Relaxed structures from a DFT study of Zr on C's site in C (Fd-3m)

They can include metastable forms and reference structures, such as a clean host or a free molecule. Learned potentials proposed many of the starting structures, and made any amorphous part.

A periodic cell (C255Zr, charge +1, net moment 1 μB), relaxed in DD-r2SCAN (17.3% exact exchange):
256
Lattice="-7.0916 7.0916 7.0916 7.0916 -7.0916 7.0916 7.0916 7.0916 -7.0916" pbc="T T T"
C 6.155 6.214 -6.133
C 7.085 5.317 -5.3
C 5.273 7.09 -5.269
C 6.205 4.432 -4.423
C 4.408 6.209 -4.405
C 3.557 3.565 -3.552
C 7.097 3.546 -3.542
C 5.317 5.324 -3.537
C 3.532 7.092 -3.53
C 2.683 2.693 -2.668
C 6.217 2.667 -2.659
C 9.752 2.658 -2.658
C 4.44 4.444 -2.657
C 7.981 4.433 -2.657
C 2.653 6.208 -2.652
C 6.205 6.208 -2.654
C 4.427 7.979 -2.651
C 3.615 1.841 -1.776
C 7.097 1.775 -1.773
C 10.636 1.772 -1.769
C 8.866 3.546 -1.772
C 1.781 3.56 -1.775
C 5.339 3.566 -1.772
C 3.547 5.324 -1.771
C 7.096 5.323 -1.771
C 1.769 7.09 -1.769
C 5.318 7.093 -1.769
C 3.545 8.862 -1.768
C 6.213 0.889 -0.888
C 9.748 0.886 -0.885
C 2.749 0.967 -0.89
C 0.896 2.675 -0.879
C 4.469 2.695 -0.887
C 7.981 2.66 -0.887
C 2.662 4.44 -0.886
C 6.215 4.442 -0.887
C 4.432 6.208 -0.885
C 2.657 7.977 -0.884
C 3.566 0.009 0.002
C 10.628 0.001 0.006
C 1.779 1.793 0.006
C 5.33 1.778 -0.003
C 8.863 1.773 0
C 7.095 3.546 -0.003
C -0.002 3.555 0.006
C 3.552 3.556 -0.002
C 1.77 5.322 -0.001
C 5.32 5.322 -0.002
C 0.002 7.089 -0.002
C 3.545 7.092 0.001
C 1.772 8.859 0.002
C -0.157 0.156 0.262
C 2.673 -0.887 0.903
C 6.207 -0.888 0.886
C 9.745 -0.887 0.889
C 4.442 0.889 0.889
C 7.978 0.88 0.881
C 11.506 0.889 0.902
C -0.89 2.677 0.902
C 2.663 2.668 0.892
C 6.209 2.654 0.88
C 9.748 2.661 0.888
C 0.886 4.437 0.889
C 4.429 4.435 0.881
C 7.979 4.43 0.882
C -0.88 6.205 0.881
C 2.653 6.206 0.882
C 6.204 6.205 0.883
C 0.887 7.976 0.886
C 4.432 7.978 0.887
C -0.89 9.741 0.889
C 2.659 9.747 0.889
C 0.886 11.51 0.903
C 0.877 0.936 0.958
C 3.561 -1.768 1.788
C 7.092 -1.773 1.773
C 10.63 -1.769 1.778
C 1.774 0.006 1.791
C 5.322 -0.004 1.774
C 8.861 -0.002 1.774
C 0.001 1.818 1.822
C 3.544 1.77 1.773
C 7.091 1.757 1.76
C 10.628 1.777 1.781
C 5.311 3.535 1.758
C 8.861 3.543 1.77
C -1.777 3.555 1.781
C 1.769 3.553 1.778
C 0.001 5.322 1.774
C 3.532 5.318 1.761
C 7.088 5.312 1.762
C -1.758 7.092 1.76
C 1.772 7.091 1.773
C 5.316 7.088 1.77
C 0.004 8.861 1.774
C 3.547 8.862 1.775
C -1.771 10.638 1.773
C 1.767 10.622 1.788
C 7.975 2.632 2.636
C 6.192 4.412 2.632
C -2.632 6.207 2.636
C 4.408 6.2 2.637
C 2.66 -2.66 2.663
C 6.205 -2.659 2.661
C 9.75 -2.652 2.657
C 0.885 -0.885 2.669
C 4.44 -0.89 2.668
C 7.976 -0.887 2.66
C -0.897 0.896 2.683
C 2.659 0.886 2.668
C 6.204 0.876 2.655
C 9.745 0.884 2.664
C -2.663 2.663 2.666
C 0.882 2.683 2.686
C 4.426 2.652 2.655
C -0.884 4.438 2.664
C 2.651 4.433 2.657
C 0.887 6.207 2.66
C -0.877 7.979 2.655
C 2.658 7.977 2.661
C 0.889 9.743 2.668
C -2.652 9.757 2.655
C 3.547 -3.548 3.549
C 7.095 -3.541 3.544
C 8.863 -1.77 3.547
C 3.545 -0.006 3.55
C 7.09 -0.005 3.545
C 5.308 1.753 3.538
C 8.86 1.765 3.544
C 3.526 3.534 3.539
C 7.076 3.488 3.495
C -1.765 5.323 3.544
C 1.769 5.32 3.547
C 5.264 5.291 3.494
C -3.488 7.107 3.495
C 0.004 7.093 3.545
C 3.541 7.087 3.544
C -1.754 8.875 3.538
C 1.774 -1.774 3.55
C 5.322 -1.774 3.551
C -0.004 0.003 3.556
C -1.779 1.779 3.559
C 1.767 1.774 3.554
C -3.548 3.547 3.551
C -0.001 3.559 3.561
C 1.774 8.86 3.551
C 6.208 -4.432 4.434
C 4.434 -2.661 4.434
C 7.979 -2.655 4.432
C 2.658 -0.89 4.434
C 6.206 -0.89 4.434
C 0.883 0.886 4.438
C 4.424 0.874 4.433
C 7.975 0.88 4.432
C 6.185 2.624 4.421
C -0.888 2.664 4.441
C 2.648 2.651 4.435
C 9.749 2.653 4.433
C -2.653 4.434 4.433
C 0.883 4.438 4.44
C 4.398 4.408 4.423
C 7.953 4.357 4.389
C 6.13 6.145 4.374
C -4.357 6.23 4.389
C -0.88 6.208 4.432
C 2.654 6.204 4.432
C -2.624 7.998 4.421
C 0.889 7.977 4.434
C 4.432 7.974 4.434
C 6.809 4.983 5.092
C -4.984 7.372 5.094
C 7.112 -5.3 5.33
C 5.319 -3.545 5.323
C 3.545 -1.775 5.32
C 7.091 -1.772 5.32
C 1.768 -0.005 5.321
C 5.316 -0.006 5.319
C -0.002 1.774 5.323
C 3.525 1.752 5.319
C 7.085 1.759 5.316
C -1.771 3.546 5.324
C 1.767 3.544 5.321
C 5.25 3.476 5.316
C 8.86 3.527 5.32
C -3.528 5.323 5.32
C 0.001 5.322 5.322
C 3.532 5.31 5.317
C -1.76 7.098 5.316
C 1.771 7.091 5.32
C 5.3 7.071 5.33
C 4.42 -4.42 6.211
C 2.657 -2.658 6.206
C 6.205 -2.657 6.207
C 0.886 -0.887 6.206
C 4.431 -0.89 6.205
C 7.976 -0.886 6.205
C -0.886 0.886 6.208
C 2.649 0.876 6.205
C 6.202 0.878 6.204
C 4.396 2.622 6.205
C 7.972 2.647 6.206
C -2.653 2.652 6.209
C 0.883 2.659 6.207
C 6.125 4.342 6.202
C -4.419 4.419 6.215
C -0.886 4.434 6.207
C 2.651 4.429 6.206
C -2.647 6.211 6.206
C 0.886 6.206 6.205
C 4.416 6.195 6.213
C 6.172 -6.173 6.254
C 5.289 -5.29 7.107
C 3.539 -3.539 7.094
C 1.772 -1.773 7.09
C 5.319 -1.772 7.092
C 0 0 7.091
C 3.545 -0.004 7.089
C -1.77 1.769 7.093
C 1.77 1.772 7.09
C 5.313 1.761 7.089
C -3.531 3.531 7.09
C -0.001 3.547 7.092
C 3.535 3.54 7.09
C 7.082 3.525 7.093
C -1.768 5.319 7.094
C 1.769 5.321 7.09
C 5.298 5.313 7.098
C 0.002 7.089 7.09
C -5.241 5.241 7.181
C 4.43 -2.657 7.979
C 2.661 -0.888 7.974
C 0.886 0.887 7.975
C 4.437 0.883 7.971
C -0.887 2.659 7.978
C 2.656 2.662 7.973
C -2.656 4.432 7.98
C 0.885 4.438 7.973
C 4.423 4.428 7.983
C 3.556 1.78 8.85
C 3.549 -1.77 8.861
C 1.779 0.003 8.854
C 0.003 1.775 8.861
C -1.771 3.544 8.867
C 1.773 3.559 8.853
C 0.891 -0.891 9.736
C 2.679 0.899 9.724
C 0.891 2.683 9.729
C 2.66 -2.661 9.752
C -0.886 0.886 9.751
C -2.658 2.658 9.753
C 1.767 -1.767 10.63
C 0.014 -0.014 10.617
C -1.769 1.768 10.643
C 1.8 1.827 10.586
C 0.946 0.961 11.466
Zr 0.703 -0.704 12.971

A periodic cell (C255Zr), relaxed in DD-r2SCAN (17.3% exact exchange):
256
Lattice="-7.0916 7.0916 7.0916 7.0916 -7.0916 7.0916 7.0916 7.0916 -7.0916" pbc="T T T"
C 6.141 6.226 -6.119
C 7.082 5.322 -5.301
C 5.26 7.092 -5.256
C 6.203 4.433 -4.424
C 4.4 6.209 -4.398
C 3.555 3.56 -3.55
C 7.095 3.547 -3.543
C 5.314 5.323 -3.535
C 3.527 7.091 -3.526
C 2.681 2.685 -2.666
C 6.215 2.666 -2.66
C 9.751 2.658 -2.659
C 4.438 4.441 -2.656
C 7.979 4.434 -2.658
C 6.203 6.208 -2.652
C 2.65 6.207 -2.649
C 4.424 7.979 -2.648
C 3.607 1.831 -1.773
C 7.096 1.774 -1.774
C 10.635 1.774 -1.768
C 8.864 3.546 -1.772
C 1.78 3.556 -1.774
C 5.337 3.564 -1.772
C 3.545 5.322 -1.769
C 7.094 5.323 -1.77
C 1.768 7.089 -1.769
C 5.316 7.093 -1.767
C 3.544 8.862 -1.768
C 2.744 0.95 -0.907
C 9.748 0.886 -0.885
C 0.894 2.672 -0.878
C 4.465 2.691 -0.89
C 7.979 2.659 -0.888
C 2.661 4.438 -0.885
C 6.214 4.441 -0.887
C 4.431 6.207 -0.884
C 2.657 7.977 -0.884
C 3.562 0.008 -0.003
C 10.626 0.002 0.008
C 1.774 1.785 0.002
C 5.328 1.777 -0.004
C 8.862 1.772 -0.001
C 7.094 3.545 -0.003
C -0.003 3.556 0.008
C 3.55 3.553 -0.002
C 1.77 5.321 -0.001
C 5.319 5.32 -0.001
C 0.003 7.089 -0.004
C 3.544 7.092 0.001
C 1.772 8.861 0
C -0.21 0.209 0.315
C 2.666 -0.887 0.895
C 9.745 -0.887 0.89
C 4.439 0.887 0.886
C 7.976 0.877 0.878
C 11.497 0.894 0.909
C -0.895 2.685 0.909
C 2.66 2.664 0.889
C 6.207 2.653 0.878
C 9.745 2.662 0.886
C 0.886 4.438 0.89
C 4.429 4.433 0.882
C 7.978 4.43 0.882
C -0.878 6.207 0.878
C 2.654 6.205 0.883
C 6.204 6.204 0.885
C 0.888 7.977 0.885
C 4.432 7.978 0.888
C 2.658 9.75 0.887
C 0.886 11.516 0.895
C 0.864 0.95 0.973
C 3.556 -1.765 1.785
C 7.09 -1.774 1.773
C 10.629 -1.77 1.779
C 1.768 0.008 1.791
C 5.32 -0.004 1.772
C 8.86 -0.003 1.774
C -0.001 1.831 1.836
C 3.543 1.77 1.772
C 7.091 1.753 1.755
C 10.622 1.778 1.784
C 5.313 3.536 1.759
C 8.861 3.54 1.766
C -1.779 3.56 1.784
C 1.769 3.553 1.779
C 0.002 5.322 1.774
C 3.534 5.318 1.763
C 7.089 5.311 1.763
C -1.755 7.091 1.755
C 1.773 7.092 1.773
C 5.317 7.087 1.772
C 0.003 8.862 1.772
C 3.546 8.863 1.775
C -1.771 10.639 1.772
C 1.764 10.626 1.785
C 7.973 2.625 2.629
C 6.197 4.41 2.634
C -2.626 6.209 2.629
C 4.412 6.198 2.64
C 2.658 -2.659 2.661
C 6.204 -2.66 2.661
C 9.749 -2.654 2.657
C 0.882 -0.883 2.67
C 4.437 -0.89 2.666
C 7.975 -0.889 2.66
C -0.902 0.901 2.692
C 2.657 0.887 2.667
C 6.203 0.875 2.653
C 9.741 0.883 2.667
C -2.665 2.664 2.668
C 0.881 2.691 2.694
C 4.426 2.652 2.655
C -0.884 4.441 2.667
C 2.653 4.433 2.657
C 0.888 6.207 2.66
C -0.877 7.979 2.653
C 2.659 7.978 2.661
C 0.888 9.745 2.666
C -2.653 9.756 2.655
C 3.546 -3.547 3.548
C 7.095 -3.544 3.545
C 1.772 -1.773 3.55
C 5.321 -1.774 3.55
C 8.862 -1.772 3.548
C 3.544 -0.004 3.549
C 7.089 -0.005 3.545
C 5.31 1.755 3.538
C 8.859 1.763 3.542
C -3.548 3.547 3.55
C 3.531 3.536 3.541
C 7.09 3.483 3.489
C -1.764 5.323 3.542
C 1.77 5.32 3.548
C 5.274 5.296 3.503
C -3.484 7.092 3.489
C 0.004 7.093 3.545
C 3.543 7.087 3.545
C -1.756 8.872 3.538
C 1.773 8.861 3.55
C -0.006 0.005 3.558
C -1.782 1.781 3.564
C 1.767 1.777 3.556
C 0 3.564 3.566
C 6.208 -4.435 4.437
C 4.432 -2.66 4.433
C 7.978 -2.657 4.433
C 2.657 -0.889 4.434
C 6.205 -0.89 4.433
C 0.882 0.887 4.439
C 4.424 0.875 4.432
C 7.974 0.88 4.432
C 6.19 2.627 4.418
C -0.889 2.666 4.444
C 2.65 2.653 4.436
C 9.749 2.652 4.432
C 7.956 4.346 4.37
C -2.653 4.433 4.432
C 0.884 4.441 4.443
C 4.405 4.41 4.426
C 6.147 6.135 4.376
C -4.347 6.226 4.37
C -0.881 6.208 4.432
C 2.656 6.204 4.433
C -2.628 7.992 4.418
C 0.889 7.977 4.433
C 4.434 7.974 4.437
C 6.881 5.005 5.11
C -5.006 7.301 5.11
C 7.108 -5.303 5.337
C 5.317 -3.544 5.323
C 3.544 -1.774 5.319
C 7.091 -1.773 5.32
C 1.768 -0.004 5.321
C 5.316 -0.005 5.318
C -0.003 1.774 5.325
C 3.527 1.753 5.32
C 7.085 1.761 5.314
C -1.771 3.547 5.324
C 1.768 3.545 5.322
C 5.26 3.483 5.319
C 8.86 3.528 5.311
C -3.53 5.322 5.311
C 0.001 5.323 5.323
C 3.535 5.311 5.318
C -1.762 7.097 5.314
C 1.771 7.091 5.32
C 5.301 7.074 5.337
C 4.412 -4.413 6.213
C 2.654 -2.655 6.205
C 6.204 -2.657 6.207
C 0.885 -0.886 6.206
C 4.431 -0.889 6.204
C 7.976 -0.887 6.205
C -0.887 0.886 6.209
C 2.65 0.877 6.204
C 6.203 0.88 6.203
C 4.4 2.625 6.202
C 7.974 2.65 6.202
C -2.654 2.653 6.209
C 0.883 2.659 6.208
C 6.141 4.346 6.185
C -4.426 4.424 6.206
C -0.886 4.434 6.208
C 2.653 4.43 6.207
C -2.651 6.208 6.202
C 0.886 6.206 6.205
C 4.418 6.197 6.214
C -0.881 7.979 6.203
C 6.147 -6.148 6.276
C 5.274 -5.275 7.115
C 3.534 -3.535 7.092
C 1.77 -1.772 7.089
C 5.319 -1.772 7.09
C -0.001 0 7.092
C 3.545 -0.003 7.088
C -1.771 1.77 7.093
C 1.77 1.772 7.091
C 5.314 1.763 7.087
C -3.536 3.534 7.085
C -0.001 3.546 7.093
C 3.538 3.54 7.09
C 7.082 3.528 7.089
C -1.771 5.319 7.092
C 1.769 5.32 7.091
C 5.306 5.317 7.094
C 0.001 7.088 7.088
C -5.247 5.246 7.165
C 4.429 -2.654 7.978
C 2.661 -0.887 7.973
C 0.886 0.886 7.976
C 4.438 0.883 7.97
C -0.887 2.658 7.979
C 2.658 2.662 7.973
C 6.203 2.652 7.977
C -2.659 4.433 7.978
C 0.885 4.437 7.974
C 4.427 4.43 7.981
C -0.886 6.203 7.977
C 3.55 -1.77 8.858
C 1.78 0.002 8.855
C 0.003 1.774 8.863
C 3.555 1.778 8.851
C -1.773 3.545 8.866
C 1.772 3.557 8.854
C 2.66 -2.662 9.747
C 0.894 -0.895 9.739
C 2.681 0.894 9.725
C 0.893 2.679 9.732
C -0.884 0.882 9.754
C -2.658 2.657 9.754
C 1.774 -1.775 10.626
C 0.017 -0.018 10.622
C -1.768 1.767 10.644
C 1.795 1.816 10.594
C 0.956 0.943 11.467
Zr 0.628 -0.629 13.04

A periodic cell (C255Zr, charge -1, net moment 1 μB), relaxed in DD-r2SCAN (17.3% exact exchange):
256
Lattice="-7.0916 7.0916 7.0916 7.0916 -7.0916 7.0916 7.0916 7.0916 -7.0916" pbc="T T T"
C 6.151 6.24 -6.142
C 7.094 5.322 -5.299
C 5.27 7.092 -5.265
C 6.206 4.434 -4.426
C 4.405 6.211 -4.403
C 3.55 3.557 -3.551
C 7.094 3.542 -3.537
C 5.314 5.322 -3.537
C 3.529 7.091 -3.529
C 6.209 2.663 -2.658
C 9.751 2.653 -2.651
C 4.434 4.438 -2.658
C 7.979 4.431 -2.653
C 2.65 6.207 -2.651
C 6.203 6.207 -2.653
C 4.424 7.979 -2.651
C 3.585 1.813 -1.773
C 7.092 1.771 -1.771
C 10.634 1.773 -1.768
C 8.863 3.544 -1.769
C 5.329 3.557 -1.772
C 3.543 5.32 -1.771
C 7.092 5.321 -1.77
C 1.768 7.091 -1.77
C 5.316 7.092 -1.769
C 3.545 8.862 -1.768
C 2.701 0.929 -0.918
C 9.748 0.885 -0.884
C 0.885 2.663 -0.886
C 4.452 2.68 -0.891
C 7.977 2.658 -0.886
C 2.657 4.434 -0.888
C 6.209 4.437 -0.888
C 0.885 6.205 -0.886
C 4.429 6.205 -0.886
C 2.657 7.977 -0.884
C 0.885 9.747 -0.886
C 10.631 0.003 0.004
C 1.763 1.777 -0.003
C 5.32 1.773 -0.004
C 8.862 1.771 -0.001
C 3.544 3.548 -0.004
C 7.091 3.544 -0.003
C -0.004 3.551 0.004
C 1.768 5.32 -0.003
C 5.316 5.319 -0.003
C 0.002 7.091 -0.003
C 3.543 7.09 -0.001
C 1.774 8.859 0.004
C 0.008 10.633 -0.003
C -0.223 0.222 0.237
C 1.994 12.188 0.237
C 2.711 -0.921 0.949
C 6.206 -0.888 0.887
C 9.748 -0.885 0.887
C 0.851 0.939 0.95
C 4.431 0.882 0.886
C 7.975 0.878 0.879
C 11.503 0.896 0.899
C -0.897 2.679 0.899
C 2.654 2.659 0.886
C 6.203 2.653 0.879
C 9.744 2.663 0.885
C 0.884 4.434 0.887
C 4.424 4.431 0.879
C 7.975 4.431 0.881
C -0.88 6.207 0.879
C 2.65 6.203 0.879
C 6.203 6.204 0.881
C 0.887 7.976 0.887
C 4.434 7.973 0.885
C 2.667 9.732 0.899
C -0.883 9.751 0.886
C 0.92 11.471 0.95
C 3.592 -1.774 1.827
C 7.093 -1.772 1.773
C 10.632 -1.768 1.777
C 1.768 -0.003 1.792
C 5.322 -0.004 1.777
C 8.861 -0.001 1.773
C -0.002 1.82 1.827
C 3.54 1.768 1.771
C 7.091 1.757 1.757
C 10.626 1.778 1.779
C 5.311 3.539 1.759
C 8.86 3.542 1.765
C -1.779 3.557 1.779
C 1.767 3.55 1.777
C 0 5.321 1.773
C 3.529 5.319 1.757
C 7.087 5.315 1.762
C -1.758 7.091 1.757
C 1.771 7.09 1.773
C 5.314 7.088 1.765
C 0.003 8.86 1.777
C 3.55 8.854 1.779
C -1.769 10.642 1.771
C 1.773 10.59 1.827
C 7.971 2.633 2.631
C 6.192 4.42 2.633
C 4.405 6.2 2.631
C 2.67 -2.671 2.686
C 6.211 -2.659 2.665
C 9.75 -2.653 2.655
C 0.885 -0.886 2.675
C 4.458 -0.892 2.688
C 7.977 -0.886 2.66
C -0.9 0.898 2.686
C 2.657 0.885 2.666
C 6.204 0.88 2.655
C 9.743 0.886 2.665
C -2.666 2.665 2.665
C 0.88 2.686 2.688
C 4.426 2.654 2.654
C -0.887 4.439 2.665
C 2.651 4.433 2.655
C 0.885 6.205 2.66
C -0.881 7.978 2.655
C 2.658 7.971 2.665
C 0.891 9.724 2.688
C -2.655 9.757 2.654
C 7.095 -3.541 3.543
C 8.862 -1.771 3.547
C 7.092 -0.002 3.547
C 5.312 1.762 3.54
C 8.859 1.769 3.543
C 3.534 3.541 3.54
C 7.09 3.498 3.493
C -1.77 5.323 3.543
C 1.77 5.32 3.547
C 5.27 5.318 3.493
C 0.001 7.091 3.547
C 3.54 7.087 3.543
C -1.763 8.87 3.54
C 3.552 -3.553 3.56
C 1.776 -1.777 3.558
C 5.333 -1.773 3.562
C -0.005 0.004 3.558
C 3.548 -0.003 3.554
C -1.781 1.78 3.56
C 1.768 1.777 3.554
C -0.001 3.562 3.562
C 1.772 8.849 3.562
C 6.208 -4.433 4.434
C 9.759 -4.413 4.42
C 4.438 -2.661 4.441
C 7.978 -2.657 4.432
C 2.66 -0.888 4.438
C 6.212 -0.888 4.44
C 0.884 0.888 4.438
C 4.428 0.881 4.434
C 7.975 0.884 4.432
C 6.195 2.64 4.42
C -0.889 2.666 4.441
C 2.653 2.656 4.434
C 9.746 2.66 4.434
C -2.661 4.436 4.434
C 0.884 4.44 4.44
C 4.412 4.423 4.42
C 7.943 4.379 4.37
C -0.886 6.207 4.432
C 2.656 6.204 4.432
C 6.151 6.171 4.37
C -2.641 7.987 4.42
C 0.887 7.97 4.44
C 4.432 7.974 4.434
C 6.869 5.097 5.082
C 7.099 -5.314 5.322
C 5.318 -3.543 5.323
C 8.866 -3.541 5.316
C 3.546 -1.773 5.322
C 7.094 -1.772 5.322
C 1.77 -0.002 5.322
C 5.319 -0.002 5.32
C -0.001 1.774 5.322
C 3.533 1.762 5.32
C 7.088 1.768 5.316
C -1.772 3.546 5.323
C 1.77 3.548 5.32
C 5.278 3.506 5.319
C 8.855 3.541 5.322
C -3.543 5.328 5.322
C 0 5.322 5.322
C 3.54 5.316 5.316
C -1.769 7.094 5.316
C 1.771 7.088 5.322
C 5.313 7.083 5.322
C 6.162 -6.163 6.237
C 4.41 -4.411 6.211
C 2.653 -2.654 6.207
C 6.205 -2.658 6.207
C 0.885 -0.886 6.206
C 4.433 -0.886 6.206
C -0.883 0.882 6.207
C 2.653 0.882 6.204
C 6.205 0.885 6.204
C -2.64 2.639 6.211
C 4.41 2.639 6.2
C 0.885 2.661 6.206
C -4.391 4.39 6.237
C -0.886 4.434 6.207
C 2.657 4.434 6.204
C 6.162 4.39 6.174
Zr -6.206 6.206 6.206
C -2.657 6.205 6.206
C 0.885 6.205 6.206
C 4.428 6.205 6.206
C -0.886 7.977 6.204
C 5.278 -5.279 7.093
C 3.533 -3.534 7.091
C 1.77 -1.771 7.089
C 5.319 -1.771 7.091
C 0.001 -0.002 7.089
C 3.546 0 7.089
C -1.763 1.762 7.091
C 1.772 1.774 7.089
C 5.318 1.77 7.088
C -3.507 3.506 7.093
C 0 3.548 7.091
C 3.542 3.546 7.088
C -1.769 5.316 7.095
C 1.771 5.322 7.089
C 5.313 5.328 7.089
C -3.543 7.083 7.089
C 0 7.088 7.089
C 4.428 -2.654 7.977
C 2.66 -0.885 7.973
C 0.887 0.888 7.973
C 4.438 0.888 7.97
C -0.882 2.656 7.977
C 2.659 2.666 7.97
C -2.641 4.423 7.991
C 0.887 4.44 7.971
C 4.432 4.436 7.977
C 1.772 3.562 8.849
C 3.548 -1.769 8.857
C 1.776 0.004 8.853
C 0.002 1.777 8.857
C 3.552 1.78 8.851
C -1.763 3.541 8.871
C 2.657 -2.658 9.745
C 0.885 -0.886 9.737
C 4.458 -0.881 9.723
C -0.886 0.885 9.745
C 2.67 0.898 9.725
C 0.891 2.686 9.723
C -2.655 2.654 9.757
C 3.54 -3.541 10.64
C 1.768 -1.77 10.619
C 0.002 -0.003 10.619
C 3.592 0.001 10.584
C -1.769 1.768 10.64
C 1.773 1.82 10.584
C 2.711 -0.852 11.462
C 0.92 0.939 11.461
C 1.994 0.222 12.173
